- CoNi3Ge2Si2 (space group Pm): PET-OMat-S (machine-learned potential) (remark: without LO-TO splitting) ω_max(Γ) 384 1/cm